Calculated properties

1. Sm₂Zn₆Ge₃ (P6̄2m, hexagonal): r2SCAN mean interband ε2 from 800 to 2500 nm 19
2. Na₃Th₂PuN₆ (C2/m, monoclinic): HSE06 calculated band gap 1.54 eV